First-principles data

CH2OH on F-precovered Ir(111) (3.9 F/nm²), periodic surface cell of 1.03 square nanometres by rev-vdW-DF2 -> shortest bond from adsorbate C to surface Ir 2.11 Å, shortest bond from adsorbate O to surface Ir 2.17 Å, C-H bond length within the adsorbate 1.10 Å, C-O bond length within the adsorbate 1.46 Å, O-H bond length within the adsorbate 1.01 Å